DFT results

The (110) face of Ba2NbO6Tb in I4/m (O termination above 2 Ba, from the bulk band edges) was studied in DFT-HSE06 (remark: 4f levels left out), where its VBM depth below vacuum equals 4.8 eV.